DFT results

Calculations on Na2BaNb4O8 (P63/mmc) with r2SCAN+rVV10 yield a ρ of 5.86 g/cm³, an energy relative to competing phases of 100 meV per atom and an atomisation energy per atom of 6.24 eV atom⁻¹.

Calculations on PrCr2Si2C (P4/mmm, tetragonal) with r²SCAN (remark: 4f moments left out) yield a net spin moment of 0.00 μB/atom.

With r²SCAN, we obtain for the (010) surface of Co7ZnB4 (Amm2) a work function φ of 5.21 eV.

With Meep, on r2SCAN+U, we obtain for Zr2TiO3 (P-62m, hexagonal) an extinction ratio of the wire-grid polarizer at 365 nm of 24.6 dB and a WGP transmittance T at λ = 365 nm of 66 %.

With r²SCAN, we obtain for Lu3YC3 (R3c, rhombohedral) a modulus of rigidity of 42 GPa and a Young's modulus E of 110 GPa.

With r²SCAN, we obtain for CdSc2O4 (Pnma) a heat of formation of -3.05 eV atom⁻¹.

Calculations on α-ThSi2-type lanthanum disilicide with r²SCAN yield a heat of formation of -0.70 eV atom⁻¹. In experiments on LaSi2 (I41/amd), the formation enthalpy is -44.4 kcal/mol (298 K).

Calculations on PX-phase lead titanate with HSE yield a theoretical minimum direct band gap of 3.61 eV, a ρ of 6.80 g/cm³ and an energy relative to competing phases of -18 meV per atom. Measurements on PbTiO3 (P4mm) find a density of 7.9 g/cm³ (single crystal).

Calculations on delafossite silver cobalt oxide (R-3m, rhombohedral) (temperature: 300, grain: 50) with r2SCAN+U yield a r2SCAN+U Boltzmann-transport lattice thermal conductivity κ_l along the highest-κ direction at 300 K of 98.19 W/mK, a r2SCAN+U BTE mean phonon thermal conductivity at 300 K neglecting phonon-isotope scattering of 80.78 W/mK, a Γ_4ph/Γ_total of heat-carrying phonons at 300 K (r2SCAN+U, BTE) of 10.0 %, a thermal-conductivity-weighted median phonon mean free path Λ_50 at 300 K (Boltzmann transport, r2SCAN with Hubbard U) of 101.3 nm, a κ_L along a at 300 K (BTE, r2SCAN+U) of 98.19 W/mK and a lattice thermal conductivity along the b axis at 300 K (BTE, r2SCAN+U) of 98.19 W/mK.

With r²SCAN, we obtain for BaMgThTiO6 (Pc) a ρ of 7.06 g/cm³, an energy relative to competing phases of 110 meV per atom and an atomisation energy per atom of 6.59 eV atom⁻¹.

Calculations on WO3 (tungsten trioxide) (P6, hexagonal) with r²SCAN yield a heat of formation of -2.30 eV atom⁻¹. As measured, WO3 (yellow, P21/c) has a formation enthalpy of -200.8 kcal/mol (298 K).

Calculations on MnSnGeO5 (Pnma) with r2SCAN+U yield a ρ of 5.24 g/cm³.